Computed values

We ran r2SCAN on tetragonal Ga2Rh4FeMn (P4/mmm, tetragonal) (remark: metallic, and in good metals electrons carry most of the heat) and found that its B/G is 2.01, its longitudinal speed of sound is 5.87 km/s, its shear wave velocity is 3.21 km/s, its average sound velocity is 3.58 km/s, its Debye temperature (Θ_D) is 447 K and its lower limit of lattice thermal conductivity is 1.2 W/(m K).

When orthorhombic ScLa3Se4 (Cmmm, orthorhombic) is calculated with r²SCAN+rVV10 (remark: metallic, and in good metals electrons carry most of the heat), the B/G is 2.34, the longitudinal speed of sound is 4.45 km/s, the shear wave velocity is 2.32 km/s, the average sound velocity is 2.60 km/s, the Debye temperature (Θ_D) is 260 K and the lower limit of lattice thermal conductivity is 0.57 W/(m K).

We ran r²SCAN+U on tetragonal Sn2Ni2BaO7 (I4/mmm, tetragonal) and found that its B/G is 1.78, its longitudinal speed of sound is 6.50 km/s, its shear wave velocity is 3.68 km/s, its average sound velocity is 4.10 km/s, its Debye temperature (Θ_D) is 530 K and its lower limit of lattice thermal conductivity is 1.5 W/(m K).

We ran r2SCAN on orthorhombic SnCuAsS4 (Imma, orthorhombic) and found that its B/G is 2.27, its longitudinal speed of sound is 5.25 km/s, its shear wave velocity is 2.77 km/s, its average sound velocity is 3.09 km/s, its Debye temperature (Θ_D) is 338 K and its lower limit of lattice thermal conductivity is 0.81 W/(m K).

We ran r2SCAN on tetragonal Al5Ir4Co (P4/mmm, tetragonal) (remark: metallic, and in good metals electrons carry most of the heat) and found that its B/G is 1.76, its longitudinal speed of sound is 5.79 km/s, its shear wave velocity is 3.29 km/s, its average sound velocity is 3.66 km/s, its Debye temperature (Θ_D) is 463 K and its lower limit of lattice thermal conductivity is 1.2 W/(m K).

When monoclinic Ga2SeS2 (Cc, monoclinic) is calculated with r2SCAN, the B/G is 1.47, the longitudinal speed of sound is 4.15 km/s, the shear wave velocity is 2.47 km/s, the average sound velocity is 2.74 km/s, the Debye temperature (Θ_D) is 287 K and the lower limit of lattice thermal conductivity is 0.63 W/(m K).

When orthorhombic Pd2Ni3Ta (Cmmm, orthorhombic) is calculated with r2SCAN (remark: metallic, and in good metals electrons carry most of the heat), the B/G is 2.48, the longitudinal speed of sound is 5.24 km/s, the shear wave velocity is 2.68 km/s, the average sound velocity is 3.00 km/s, the Debye temperature (Θ_D) is 380 K and the lower limit of lattice thermal conductivity is 1.1 W/(m K).

We ran r2SCAN on tetragonal Cu4Hf3 (I4/mmm, tetragonal) (remark: metallic, and in good metals electrons carry most of the heat) and found that its B/G is 2.34, its longitudinal speed of sound is 4.33 km/s, its shear wave velocity is 2.26 km/s, its average sound velocity is 2.52 km/s, its Debye temperature (Θ_D) is 299 K and its lower limit of lattice thermal conductivity is 0.78 W/(m K).

When orthorhombic CoNbGe (Pnma, orthorhombic) is calculated with r2SCAN (remark: metallic, and in good metals electrons carry most of the heat), the B/G is 1.77, the longitudinal speed of sound is 6.11 km/s, the shear wave velocity is 3.47 km/s, the average sound velocity is 3.86 km/s, the Debye temperature (Θ_D) is 477 K and the lower limit of lattice thermal conductivity is 1.3 W/(m K).

When hexagonal RhTi4C2Se (P-6m2, hexagonal) is calculated with r2SCAN (remark: metallic, and in good metals electrons carry most of the heat), the B/G is 2.24, the longitudinal speed of sound is 6.89 km/s, the shear wave velocity is 3.64 km/s, the average sound velocity is 4.07 km/s, the Debye temperature (Θ_D) is 515 K and the lower limit of lattice thermal conductivity is 1.4 W/(m K).

When orthorhombic C6H8BKN4 (Cmc21, orthorhombic) is calculated with r²SCAN+rVV10, the B/G is 2.02, the longitudinal speed of sound is 3.63 km/s, the shear wave velocity is 1.99 km/s, the average sound velocity is 2.21 km/s, the Debye temperature (Θ_D) is 302 K and the lower limit of lattice thermal conductivity is 0.89 W/(m K).

We ran r2SCAN on Chevrel Mo6LiSe8 (remark: metallic, and in good metals electrons carry most of the heat) and found that its B/G is 4.10, its longitudinal speed of sound is 3.05 km/s, its shear wave velocity is 1.31 km/s, its average sound velocity is 1.48 km/s, its Debye temperature (Θ_D) is 160 K and its lower limit of lattice thermal conductivity is 0.42 W/(m K).